compound  method  remark  ρ [g/cm^3]  E-modulus [GPa]  average number of nearest neighbors per atom  average bond length [Å]  E_form [eV per atom]
amorphous Ag25Ga25Se50  r²SCAN+rVV10  a learned potential made the glass  5.840  39.1  4.16  2.594  -0.419